First-principles data

With DFT (r2SCAN), we obtain for In2CrMnO6 (space group P21/c) a calculated k-mesh bandgap (can be wider than the actual bandgap, values under 0.1 eV given as 0) of 0.87 eV.